[HSE06 hybrid DFT] Ba4ZrTi2SnO12 [R-3m]: atomic volume = 13.4 A^3/atom
[r2SCAN meta-GGA] ZrMo₆S₈ [#2]: atomic volume = 18.5 A^3/atom